First-principles data

formula; symmetry; functional; volume [Å³ per atom]
orthorhombic Y₂SiSe; Cmcm; DFT (r2SCAN); 23
K2In2Te3; C2/m; r2SCAN+rVV10; 37